Calculations on AlN8Sc7 in I4/mmm with HSE06 yield a calculated lowest direct band-gap energy E_dir of 1.083 eV. With PBEsol+D3(BJ), we obtain for Li2SrCaSb2 in P-3m1 a calculated lowest direct band-gap energy E_dir of 1.015 eV.